Calculated properties

| formula | symmetry | system | method | E_f [eV] |
|---|---|---|---|---|
| HfZrCN | P3m1 | V_N⁰, 36-atom cell, from the pure elements | MACE-MPA-0 (machine-learned potential) | 2.95 |